First-principles data

When orthorhombic strontium nitrate (space group Fdd2, no. 43) is calculated with r2SCAN + spin-orbit coupling, the r2SCAN gap with the coupling is 3.92 eV.
We ran r²SCAN on orthorhombic La2Cu2Sn3 (space group Cmcm, no. 63) and found that its permittivity at 633 nm (ε1) is 2.7 and its permittivity at 633 nm (ε2) is 22.